Calculations on AlLu2Ru(001) surface [#38] with DFT-r2SCAN yield a surface energy of 1.1 J/m².

Calculations on Ag2Al2AuGa4Li3O12(001) surface [#63] with DFT-r2SCAN (remark: may be polar) yield a surface energy of 2.3 J/m².

With DFT-r2SCAN, we obtain for MgN2W(111) surface [#11] a surface energy of 1.3 J/m².

With DFT-r2SCAN, we obtain for Al7Co8Zn(110) surface [#221] a surface energy of 2.3 J/m².

With DFT-r2SCAN, we obtain for BiO6SbSi(2-1-12) surface [#149] a surface energy of 1.0 J/m².

With DFT-r2SCAN, we obtain for AgAsSiY2(01-18) surface [#160] a surface energy of 1.2 J/m².

Calculations on the (10-2) surface of Ti2GeSeS4 [P21/m] with DFT-r2SCAN yield a surface energy of 0.1 J/m².

With DFT-PBEsol, we obtain for ThCr2Si2-type Co2Si2Sr(001) surface [#139] (alternative termination, non-spin-polarized) a surface energy of 1.3 J/m².

With DFT-r2SCAN, we obtain for LaPd3Si(010) surface [#74] a surface energy of 1.2 J/m².

With DFT-r2SCAN, we obtain for the (011) surface of Zn3Ge2Se4S3 [C2221] a surface energy of 0.5 J/m².

With DFT-r2SCAN, we obtain for Ge16MoNSi31Sn15(100) surface [#1] a surface energy of 1.0 J/m².

Calculations on Dy2O3(100) surface [#60] with DFT-r2SCAN yield a surface energy of 1.3 J/m².

Calculations on Re3WZr2(01-12) surface [#166] with DFT-r2SCAN yield a surface energy of 3.1 J/m².

With DFT-r2SCAN, we obtain for F3H2NZn2(101) surface [#31] a surface energy of 0.3 J/m².

Calculations on Ca2Cl5Cs(001) surface [#2] with r2SCAN+rVV10 yield a surface energy of 0.2 J/m².

With DFT-r2SCAN, we obtain for C5Mo3Zr2(201) surface [#63] a surface energy of 2.6 J/m².

Calculations on the (210) surface of Tl2ZnO4 [Fd-3m] with DFT-r2SCAN yield a surface energy of 0.8 J/m².

Calculations on the (001) surface of TaNb2O3 [P4/mmm] with DFT-r2SCAN yield a surface energy of 1.7 J/m².

With DFT-r2SCAN, we obtain for In7Lu27N35Zr(10-11) surface [#146] a surface energy of 1.9 J/m².

With DFT-r2SCAN, we obtain for FeInRh2(331) surface [#225] a surface energy of 1.8 J/m².

With r2SCAN+rVV10, we obtain for BeCdS4Si(110) surface [#82] a surface energy of 0.8 J/m².

Calculations on AgAlTe2(211) surface [#122] with DFT-r2SCAN yield a surface energy of 0.4 J/m².

Calculations on GaNaO2(015) surface [#62] with r2SCAN+rVV10 yield a surface energy of 1.0 J/m².

Calculations on Cu3Gd11O24SrTh(10-1) surface [#1] with DFT-r2SCAN (remark: may be polar) yield a surface energy of 1.1 J/m².